First-principles data

Compound & System & Theory & Remark & Result \\
\hline
the aqueous cleavage of the B-N bond of B(NH2)2-NHB(NH2)2 (a cluster model of boron nitride) by HF & 3 further explicit waters, etchant at 1 mol/L, associative path & LC-ωPBE-D3(BJ)/SMD//B3LYP-D4 & this method missed its lab check & ΔG of the reactant complex vs. separated reactants (25 °C) 5.8 kJ/mol; ΔG‡(TS1) vs. separated reactants (B–F formation, 25 °C) 37.0 kJ/mol; Gibbs free energy at 25 °C of adduct intermediate Int1 referenced to the infinitely separated reactants -14.1 kJ/mol; relative Gibbs energy of the adduct INT2 (25 °C, separated reactants as zero) 23.2 kJ/mol; G(INT3, adduct) − G(separated reactants) at 25 °C 7.0 kJ/mol; Gibbs free energy change at 25 °C on going from the separated reactants to transition state 4 (breaking of the B-N bond) 30.6 kJ/mol \\
wet acid-etch step in which aqueous H3O⁺ hydrolyses the Si-O bond of Si(C2H5)(CH3)2-OSiH3 (silylated oxide or low-k film cluster model) & 3 extra explicit H2O, [etchant] = 1 M, direct route, no adduct & ωB97M-V/SMD//B3LYP-D4 & this method missed its lab check; probably too high, as the hydronium must stay beside the bond & ΔG of the reactant complex vs. separated reactants (25 °C) 35.2 kJ/mol; relative free energy of the TS (Si-O formation, Si-O cleavage and 2 H transfers, separated reactants = 0, 25 °C) 97.6 kJ/mol; ΔGPC relative to isolated reactants (T = 25 °C) 52.1 kJ/mol \\
aqueous germanium–germanium bond oxidation in the Ge(GeH3)2(OH)–GeH3 cluster model of Ge with ClO⁻ as the oxidant & extra explicit H2O: 3, etchant: 1 mol/L, mechanism: one-step oxidation & r2SCAN-D4/SMD//B3LYP-D4 & this method missed its lab check & ΔG of the reactant complex vs. separated reactants (25 °C) 17.4 kJ/mol; Gibbs energy of the transition state relative to the separated reactants (2 Ge-O bonds form, Ge-Ge breaks and O-Cl breaks, 25 °C) 60.6 kJ/mol; ΔGPC relative to isolated reactants (T = 25 °C) -322.2 kJ/mol \\
aq. ClO⁻ oxidation of SiH(SiH3)F-SiH3 (Si-Si bond, Si cluster model) & stepwise oxidative pathway, 1 M etchant, 3 added explicit waters & PBE0-D3(BJ)/SMD//B3LYP-D4 & this method missed its lab check & ΔG of the reactant complex vs. separated reactants (25 °C) 23.3 kJ/mol; Gibbs free energy of the intermediate (adduct) relative to the separated reactants at 25 °C 2.0 kJ/mol; Gibbs energy of the second transition state relative to the separated reactants (Si-O forms, Si-Si breaks and O-Cl breaks, 25 °C) 25.9 kJ/mol; ΔGPC relative to isolated reactants (T = 25 °C) -463.3 kJ/mol \\
W-O bond cleavage in WO2(OH)-OWO2OH by (COOH)2(aq), with WO2(OH)-OWO2OH as a model cluster for WO3 & 3 added explicit waters, c(etchant) = 1 mol/L, via initial addition of the new group to the metal & r2SCAN-D4/SMD//B3LYP-D4 & this method missed its lab check; includes the metal's uptake of water; the metal may hold too few waters; forms with a further bridge, which can be much lower, were left out & ΔG of the reactant complex vs. separated reactants (25 °C) -34.8 kJ/mol; ΔG‡(TS1) vs. separated reactants (W–O formation, 25 °C) -19.2 kJ/mol; relative free energy ΔG of IM1 at 25 °C (bond still intact, new ligand other than water at the metal centre, separated reactants taken as zero) -47.6 kJ/mol; ΔG of the second intermediate vs. separated reactants (bond intact, new ligand other than H2O on the metal, 25 °C) -68.6 kJ/mol; ΔG(separated reactants → W-O cleavage TS3) at 25 °C -24.2 kJ/mol; ΔGPC relative to isolated reactants (T = 25 °C) -44.4 kJ/mol \\
Si-Si cleavage reaction between F⁻(aq) and the Si(OH)3-SiH2SiH3 cluster model of silicon & 3 extra explicit H2O, [etchant] = 1 M, associative pathway & ωB97M-V/C-PCM//B3LYP-D4 & this method missed its lab check & ΔG of the reactant complex vs. separated reactants (25 °C) 4.0 kJ/mol; ΔG‡(TS1) vs. separated reactants (Si–F formation, 25 °C) 37.5 kJ/mol; Gibbs free energy at 25 °C of adduct intermediate Int1 referenced to the infinitely separated reactants 17.4 kJ/mol; Gibbs free energy of TS2 (Si–Si bond cleavage) relative to the separated reactants at 25 °C 29.7 kJ/mol; relative free energy of the bond-cleaved second intermediate bearing a new group on its center (25 °C, sum of isolated reactants set to zero) 2.1 kJ/mol; ΔG(separated reactants → H-transfer TS3) at 25 °C 8.2 kJ/mol \\
Ge–O bond cleavage in Ge(OH)3-OGe(OH)3 (a cluster model of GeO2) by H3PO4 in aqueous solution & 2 extra explicit H2O, [etchant] = 1 M, associative pathway & ωB97M-V/SMD//B3LYP-D4 & this method missed its lab check & ΔG of the reactant complex vs. separated reactants (25 °C) 2.4 kJ/mol; ΔG‡(TS1) vs. separated reactants (Ge–O formation, 25 °C) 22.1 kJ/mol; Gibbs free energy at 25 °C of adduct intermediate Int1 referenced to the infinitely separated reactants 15.3 kJ/mol; TS2 free energy referenced to the free reactants (H-transfer step, T = 25 °C) 35.0 kJ/mol; relative Gibbs energy of the adduct INT2 (25 °C, separated reactants as zero) 20.6 kJ/mol; ΔG(separated reactants → Ge-O cleavage TS3) at 25 °C 24.4 kJ/mol \\
Cl2-mediated oxidation of the silicon model compound Si(SiH3)3–H at the Si–H bond in aqueous solution & 3 further explicit waters, etchant at 1 mol/L & LC-ωPBE-D3(BJ)/SMD//B3LYP-D4 & this method missed its lab check & ΔG of the reactant complex vs. separated reactants (25 °C) 25.4 kJ/mol; ΔGPC relative to isolated reactants (T = 25 °C) -300.4 kJ/mol \\
the aqueous cleavage of the Si-C bond of SiF3-CH2SiH3 (a cluster model of SiC or SiCO) by two HF & 3 further explicit waters, etchant at 1 mol/L, its parts already together, associative path & PBE0-D3(BJ)/SMD//B3LYP-D4 & this method missed its lab check & ΔG of the reactant complex vs. separated reactants (25 °C) 29.1 kJ/mol; Gibbs energy of activation for TS1 measured from the separated reactants (Si-F formation and H transfer, 25 °C) 45.5 kJ/mol; Gibbs free energy of the intermediate (adduct) relative to the separated reactants at 25 °C 34.5 kJ/mol; ΔG‡_TS2 vs. infinitely separated reactants, Si-F formation, Si-C scission and H transfer, 25 °C 140.7 kJ/mol; ΔGPC relative to isolated reactants (T = 25 °C) -71.3 kJ/mol \\
cleavage of the Ge–O bond in GeH3-OH by aqueous HF & 3 extra explicit H2O, [etchant] = 1 M, associative pathway & r2SCAN-D4/SMD//B3LYP-D4 & this method missed its lab check & ΔG of the reactant complex vs. separated reactants (25 °C) 12.0 kJ/mol; ΔGPC relative to isolated reactants (T = 25 °C) 13.6 kJ/mol \\
aqueous-phase oxidation of GeH2(OH)-SnH3 (a model cluster for GeSn) with H2O2 at the Ge-Sn bond & stepwise oxidative pathway, 1 M etchant, 3 added explicit waters & ωB97M-V/C-PCM//B3LYP-D4 & this method missed its lab check & ΔG of the reactant complex vs. separated reactants (25 °C) 26.0 kJ/mol; G(TS1) − ΣG(isolated reactants) at 25 °C (Ge–O bond formation and 2 H transfers) 105.6 kJ/mol; Gibbs free energy of the intermediate (adduct) relative to the separated reactants at 25 °C 99.3 kJ/mol; Gibbs free energy change from the free reactants to the second transition state (Sn–O bond forms as the Ge–Sn and O–O bonds break) at 25 °C 130.0 kJ/mol; ΔGPC relative to isolated reactants (T = 25 °C) -335.7 kJ/mol \\
the aqueous cleavage of the Ti-N bond of TiF3-NH2 (a cluster model of the oxidised surface of a nitride of Ti) by HCl & 3 further explicit waters, etchant at 1 mol/L, its parts already together, a path on which the metal first binds the new group & r2SCAN-D4/SMD//B3LYP-D4 & this method missed its lab check; includes the metal's uptake of water; the metal may hold too few waters & ΔG of the reactant complex vs. separated reactants (25 °C) -107.8 kJ/mol; Gibbs energy of activation for TS1 measured from the separated reactants (Ti-Cl formation and H transfer, 25 °C) -62.4 kJ/mol; G_rel of the intermediate after coordination of a new non-water ligand to the metal and before bond cleavage (25 °C, reference: separated reactants) -112.5 kJ/mol; G_rel(TS2) at 25 °C (Ti–N bond rupture, isolated reactants = 0) -53.4 kJ/mol; ΔGPC relative to isolated reactants (T = 25 °C) -130.2 kJ/mol \\
cleavage of the Si-C bond in Si(OH)3-CF3 by aqueous F⁻, a cluster model for as-deposited and plasma-treated low-k dielectrics & 3 extra explicit H2O, [etchant] = 1 M, associative pathway & ωB97M-V/C-PCM//B3LYP-D4 & this method missed its lab check & ΔG of the reactant complex vs. separated reactants (25 °C) -5.6 kJ/mol; ΔG‡(TS1) vs. separated reactants (Si–F formation, 25 °C) 6.6 kJ/mol; Gibbs free energy of the intermediate (adduct) relative to the separated reactants at 25 °C -27.8 kJ/mol; ΔG(isolated reactants → transition state 2) for Si–C cleavage accompanied by H transfer at 25 °C 33.6 kJ/mol; ΔGPC relative to isolated reactants (T = 25 °C) -87.9 kJ/mol \\
Hf–O bond cleavage in Hf(OH)3-OHf(OH)3 (a cluster model of HfO2) by HF in aqueous solution & 2 added explicit waters, c(etchant) = 1 mol/L, via initial addition of the new group to the metal & ωB97M-V/SMD//B3LYP-D4 & this method missed its lab check; includes the metal's uptake of water; the metal may hold too few waters; forms with a further bridge, which can be much lower, were left out & ΔG of the reactant complex vs. separated reactants (25 °C) -53.8 kJ/mol; Gibbs energy of activation for TS1 measured from the separated reactants (Hf-F formation and H transfer, 25 °C) -38.9 kJ/mol; G_rel of the intermediate after coordination of a new non-water ligand to the metal and before bond cleavage (25 °C, reference: separated reactants) -125.3 kJ/mol; G_rel(TS2) at 25 °C (Hf–O bond rupture, isolated reactants = 0) -71.6 kJ/mol; ΔGPC relative to isolated reactants (T = 25 °C) -73.9 kJ/mol \\
aqueous-phase scission of the zirconium–oxygen bond in Zr(OH)3-OZr(OH)3 (a molecular model for ZrO2) by the OH⁻ ion & extra explicit H2O: 3, etchant: 1 mol/L, reaction type: hydrolysis & LC-ωPBE-D3(BJ)/SMD//B3LYP-D4 & this method missed its lab check; includes the metal's uptake of water; the metal may hold too few waters; forms with a further bridge, which can be much lower, were left out & ΔG of the reactant complex vs. separated reactants (25 °C) -109.7 kJ/mol; ΔG‡ (Zr–O cleavage, 25 °C, vs. separated reactants) -62.0 kJ/mol \\
OH⁻ attack on the Si-Si bond of SiH2(NH2)-SiH3 in water (cluster model of silicon-rich silicon nitride) & 3 extra explicit H2O, [etchant] = 1 M, associative pathway & r2SCAN-D4/SMD//B3LYP-D4 & this method missed its lab check & ΔG of the reactant complex vs. separated reactants (25 °C) 25.5 kJ/mol; Gibbs energy of activation for TS1 measured from the separated reactants (Si-O formation and H transfer, 25 °C) 32.4 kJ/mol; Gibbs free energy at 25 °C of adduct intermediate Int1 referenced to the infinitely separated reactants 15.1 kJ/mol; Gibbs free energy of TS2 (Si–Si bond cleavage) relative to the separated reactants at 25 °C 33.4 kJ/mol; relative free energy of the bond-cleaved second intermediate bearing a new group on its center (25 °C, sum of isolated reactants set to zero) -0.9 kJ/mol; ΔG(separated reactants → H-transfer TS3) at 25 °C -5.0 kJ/mol \\
the aqueous cleavage of the Ge-Ge bond of GeH2(OH)-GeH3 (a cluster model of germanium) by water (helped by H3PO4) & 3 further explicit waters, etchant at 1 mol/L, direct path with no adduct & PBE0-D3(BJ)/SMD//B3LYP-D4 & this method missed its lab check & ΔG of the reactant complex vs. separated reactants (25 °C) 8.7 kJ/mol; Gibbs free energy of TS1 (Ge–O formation, Ge–Ge cleavage and H transfer) relative to the separated reactants at 25 °C 149.1 kJ/mol; relative Gibbs energy ΔG of the intermediate (bond cleaved, incoming group bound to the central atom, 25 °C, separated reactants as zero) 128.2 kJ/mol; TS2 free energy referenced to the free reactants (H-transfer step, T = 25 °C) 129.6 kJ/mol; ΔGPC relative to isolated reactants (T = 25 °C) 19.6 kJ/mol \\
the aqueous oxidation of the Si-Ge bond of SiF3-Ge(GeH3)3 (a cluster model of SiGe) by HO2⁻ & 3 further explicit waters, etchant at 1 mol/L, multistep oxidation & PBE0-D3(BJ)/SMD//B3LYP-D4 & this method missed its lab check & ΔG of the reactant complex vs. separated reactants (25 °C) 25.1 kJ/mol; Gibbs free energy of the intermediate (adduct) relative to the separated reactants at 25 °C -48.2 kJ/mol; relative free energy ΔG of transition state 2 (H transfer accompanying Ge–O formation and rupture of Si–Ge and O–O) at 25 °C with the separated reactants taken as zero -29.7 kJ/mol; ΔGPC relative to isolated reactants (T = 25 °C) -481.4 kJ/mol \\
aqueous-phase scission of the tin–oxygen bond in Sn(OH)-OSnOH (a molecular model for SnO) by the HF2⁻ ion & 3 added explicit waters, c(etchant) = 1 mol/L, via initial addition of the new group to the metal & PBE0-D3(BJ)/SMD//B3LYP-D4 & this method missed its lab check; includes the metal's uptake of water; the metal may hold too few waters; forms with a further bridge, which can be much lower, were left out & ΔG of the reactant complex vs. separated reactants (25 °C) -65.4 kJ/mol; Gibbs energy of activation for TS1 measured from the separated reactants (Sn-F formation and H transfer, 25 °C) -57.1 kJ/mol; relative free energy ΔG of IM1 at 25 °C (bond still intact, new ligand other than water at the metal centre, separated reactants taken as zero) -87.3 kJ/mol; relative Gibbs free energy of transition state 2 vs. separated reactants, Sn–F bond forming and Sn–O bond breaking, at 25 °C -68.0 kJ/mol; ΔG of the second intermediate vs. separated reactants (bond intact, new ligand other than H2O on the metal, 25 °C) -100.5 kJ/mol; ΔGPC relative to isolated reactants (T = 25 °C) -87.1 kJ/mol \\
aqueous Ge–O bond hydrolysis in the SiGe oxide cluster model Ge(OH)F2-OSiH3 & model with 3 extra explicit waters, reacting associatively in pure water & LC-ωPBE-D3(BJ)/SMD//B3LYP-D4 & this method missed its lab check & ΔG of the reactant complex vs. separated reactants (25 °C) 17.0 kJ/mol; Gibbs free energy at 25 °C of adduct intermediate Int1 referenced to the infinitely separated reactants -7.8 kJ/mol; Gibbs energy at 25 °C of the second transition state, where the germanium–oxygen bond forms, referenced to infinitely separated reactants 7.9 kJ/mol; relative Gibbs energy of the adduct INT2 (25 °C, separated reactants as zero) -0.5 kJ/mol; G(INT3, adduct) − G(separated reactants) at 25 °C 17.5 kJ/mol; Gibbs free energy change from the separated reactants to the fourth intermediate (an adduct) at 25 °C 12.4 kJ/mol \\
the aqueous cleavage of the Si-N bond of SiF3-NHSiH3 (a cluster model of silicon nitride) by H3PO4 & no further explicit waters, etchant at 1 mol/L, associative path & ωB97M-V/C-PCM//B3LYP-D4 & this method missed its lab check & ΔG of the reactant complex vs. separated reactants (25 °C) 24.6 kJ/mol; Gibbs free energy at 25 °C of adduct intermediate Int1 referenced to the infinitely separated reactants 19.2 kJ/mol; TS2 free energy referenced to the free reactants (H-transfer step, T = 25 °C) 29.2 kJ/mol; relative Gibbs energy of the adduct INT2 (25 °C, separated reactants as zero) -10.9 kJ/mol; Gibbs free energy of TS3 (Si-N bond cleavage and H transfer) relative to the separated reactants at 25 °C 25.5 kJ/mol; ΔGPC relative to isolated reactants (T = 25 °C) -17.8 kJ/mol \\
Si(NHSiH3)(NH2)2-NHSiH3 + N(CH3)4⁺/OH⁻ reaction in water (Si–N cleavage, silicon nitride cluster model) & extra explicit H2O: 3, etchant: 1 mol/L, preassociated, mechanism: associative & ωB97M-V/SMD//B3LYP-D4 & this method missed its lab check & ΔG of the reactant complex vs. separated reactants (25 °C) 25.6 kJ/mol; ΔG‡(TS1) vs. separated reactants (Si–O formation, 25 °C) 49.5 kJ/mol; Gibbs free energy at 25 °C of adduct intermediate Int1 referenced to the infinitely separated reactants 25.2 kJ/mol; TS2 free energy referenced to the free reactants (H-transfer step, T = 25 °C) 54.1 kJ/mol; relative Gibbs energy of the adduct INT2 (25 °C, separated reactants as zero) 51.0 kJ/mol; G(INT3, adduct) − G(separated reactants) at 25 °C 44.9 kJ/mol \\
the aqueous cleavage of the Si-Ge bond of Si(OH)3-GeH3 (a cluster model of SiGe) by F⁻ with NH4⁺ & 3 further explicit waters, etchant at 1 mol/L, its parts already together, associative path & r2SCAN-D4/SMD//B3LYP-D4 & this method missed its lab check & ΔG of the reactant complex vs. separated reactants (25 °C) 9.6 kJ/mol; ΔG‡(TS1) vs. separated reactants (Si–F formation, 25 °C) 32.7 kJ/mol; Gibbs free energy at 25 °C of adduct intermediate Int1 referenced to the infinitely separated reactants 24.2 kJ/mol; G_rel(TS2) at 25 °C (Si–Ge bond rupture, isolated reactants = 0) 33.8 kJ/mol; relative free energy of the bond-cleaved second intermediate bearing a new group on its center (25 °C, sum of isolated reactants set to zero) 2.4 kJ/mol; ΔG(separated reactants → H-transfer TS3) at 25 °C 3.8 kJ/mol \\
aqueous cleavage of the Si-N bond of Si(SiH3)2(NH2)-NHSiH3 (a cluster model of silicon-rich nitride) by F⁻ & 3 extra explicit H2O, [etchant] = 1 M, associative pathway & PBE0-D3(BJ)/SMD//B3LYP-D4 & this method missed its lab check & ΔG of the reactant complex vs. separated reactants (25 °C) 24.0 kJ/mol; ΔG‡(TS1) vs. separated reactants (Si–F formation, 25 °C) 42.4 kJ/mol; Gibbs free energy at 25 °C of adduct intermediate Int1 referenced to the infinitely separated reactants 37.2 kJ/mol; TS2 free energy referenced to the free reactants (H-transfer step, T = 25 °C) 68.1 kJ/mol; relative Gibbs energy of the adduct INT2 (25 °C, separated reactants as zero) 72.8 kJ/mol; ΔGPC relative to isolated reactants (T = 25 °C) 22.1 kJ/mol \\